DFT results

Ge5Si (space group P21)
functional: HSE
length of lattice vector a: 5.889 Å
lattice parameter b: 6.987 Å
unit cell dimension c: 5.901 Å
ρ_calc: 5.352 g/cm^3
mean nearest-neighbour (NN) spacing: 2.447 Å
conventional unit-cell parameter β: 90.11 deg

TiW3 (space group Fm-3m), (110)-oriented surface, 8.9 Å slab
functional: EAM (force field)
surface energy σ: 2.17 J m-2

TiCr2, (10-10) film, about 8 Å thick, with Fe for the outermost Cr
functional: r²SCAN
remark: doubtful
density of electronic states g(E) within roughly 0.2 eV on either side of the Fermi level: 1.058 states/eV per atom
spin polarization near the Fermi level: -4.22 %
highest spin moment of any atom: 2.515 Bohr magnetons

InNOZn (space group Pca21), (100)-oriented surface, 5.9 Å slab
functional: HISS
ionization potential (IP): 6.08 eV

Ca5Ga2In (space group Fmmm), neutral calcium vacancy (14-fold site), 32-site supercell, all Δμ = 0 relative to the elemental phases
functional: GGA-PBEsol
formation enthalpy: 1.60 eV

RbSe (space group P31m), cesium incorporated on the rubidium sublattice (site 1 of 2), 1 of 18 replaced
functional: evGW0@r²SCAN
calculated maximum bandgap in the neighbourhood of the Fermi energy: 3.150 eV
calculated occupied-unoccupied gap: 3.150 eV

Au3Ga4PdY2 (space group P-4m2), neutral gold vacancy (5-fold site), simulation box of 30 atoms
functional: GGA-PBEsol
density of electronic states g(E) within roughly 0.4 eV on either side of the Fermi level: 0.509 states/eV per atom

Ni2AuCuSn4 (space group P-3m1)
functional: GAM
density of electronic states g(E) within roughly 0.2 eV on either side of the Fermi level: 0.401 states/eV per atom

SrCa4Au2, (001) film, about 8 Å thick (on the ordered crystal's own axes), with Ba for the outermost Ca
functional: GGA-PBEsol
vacuum work function: 2.29 eV

NiO4Rb4 (space group C2/m)
functional: GGA-PBEsol
V/N: 19.5 Å^3/atom

Cl5FPb2 (space group I4mm)
functional: r²SCAN
direction-averaged hole mass mh (harmonic mean): 1.268 m₀

LiNaS (space group P4/nmm), lead incorporated on the sodium sublattice, 6.25% Pb doping
functional: r²SCAN
length of lattice vector a: 4.012 Å
unit cell dimension c: 6.642 Å
average distance from the dopant site to its 9 nearest neighbors: 3.014 Å
per-atom volume change ΔV/V0: 2.288 %

AuGaTiZn (space group Pmmm), neutral gold vacancy, 32-site supercell, all Δμ = 0 relative to the elemental phases
functional: r²SCAN
formation enthalpy: 1.74 eV

Ag7Al (space group Fm-3m)
functional: r²SCAN+rVV10
remark: doubtful
density of electronic states g(E) within roughly 0.4 eV on either side of the Fermi level: 0.229 states/eV per atom

Cd5S5TeZn (space group Cm), neutral sulfur vacancy (site 5 of 5), simulation box of 36 atoms
functional: evGW0@PBEsol
calculated maximum bandgap in the neighbourhood of the Fermi energy: 1.571 eV
calculated occupied-unoccupied gap: 1.571 eV

GaSrZn3 (space group I4mm), neutral zinc vacancy (4-fold site), 25-site supercell, all Δμ = 0 relative to the elemental phases
functional: r²SCAN
formation enthalpy: 0.94 eV

ScHfZr6 (space group P-6m2), Mo substituting for Zr (site 1 of 2), 1 in 18
functional: r²SCAN
length of lattice vector a: 6.444 Å
unit cell dimension c: 5.093 Å
average distance from the dopant site to its 12 nearest neighbors: 3.136 Å
per-atom volume change ΔV/V0: -1.967 %

Ca4IrO6 (space group R-3c), Fe substituting for Ir, 1 in 4
functional: HSE
calculated maximum bandgap in the neighbourhood of the Fermi energy: 1.378 eV
calculated occupied-unoccupied gap: 1.186 eV
total magnetic moment per cell: 5 Bohr magnetons
highest spin moment of any atom: 2.023 Bohr magnetons

PSc3Te (space group P-1), neutral scandium vacancy (site 3 of 3), 30-site supercell, all Δμ = 0 relative to the elemental phases
functional: r²SCAN
formation enthalpy: 1.29 eV

GaScTa (space group P4/nmm)
functional: PBEsol+SOC
calculated Eg: 0.00 eV

MgYZn (space group P-62m), (10-10)-oriented surface, 19.3 Å slab
functional: vdW-DF3-opt2
remark: doubtful: it includes the strain energy of another functional's geometry
surface energy σ: 1.33 J m-2

GeO6Ti2 (space group P42/mnm), (001)-oriented surface, 17.6 Å slab
functional: r²SCAN+D3(BJ)-ATM
surface energy σ: 2.21 J m-2

Zr6C5O (space group C2/m), neutral Zr vacancy (site 1 of 2), 36-atom cell
functional: GGA-PBEsol
density of electronic states g(E) within roughly 0.4 eV on either side of the Fermi level: 0.227 states/eV per atom

Nb2S5Se3W2 (space group Pm), phosphorus incorporated on the sulfur sublattice (site 2 of 5), 1 of 10 replaced
functional: r²SCAN+rVV10
density of electronic states g(E) within roughly 0.4 eV on either side of the Fermi level: 0.477 states/eV per atom

As2Au3H3La3P (space group R3)
functional: PBEsol+D3(BJ)
formation enthalpy: -0.87 eV per atom

Mo2N (space group Pmmn), (100) surface, 7.2 Å film
functional: MVS
vacuum work function: 3.92 eV
experiment: Mo2N (phase not stated): work function 5.33 eV

ordered Mg0.5Hg0.5S (space group Cm)
functional: r²SCAN
remark: doubtful
direction-averaged hole mass mh (harmonic mean): 1.160 m₀

Ga2In2SSe3 (space group Pm), isolated sheet, 1 monolayer
functional: PBEsol+D3(BJ)
conduction-band effective mass: 0.20 m₀

Se3TaTl (space group Pnma), (001)-oriented surface, 7.4 Å slab
functional: HISS
remark: doubtful: it includes the strain energy of another functional's geometry
surface energy σ: 0.09 J m-2

Al4CoCuRu2, (110) surface slab, ~8 Å thick, outermost Al replaced by Ag
functional: GGA-PBEsol
density of electronic states g(E) within roughly 0.2 eV on either side of the Fermi level: 0.870 states/eV per atom
spin polarization near the Fermi level: -23.58 %
highest spin moment of any atom: 1.349 Bohr magnetons

Ca3STe2 (space group P63/mmc)
functional: HSE
V/N: 29.4 Å^3/atom

CoCN2 (cobalt carbodiimide) (space group P63/mmc)
functional: PBEsol+DMFT
largest long-lived d-shell local moment in the paramagnetic state: 0.382 Bohr magnetons
highest instantaneous on-site magnetic moment of the d electrons: 1.367 Bohr magnetons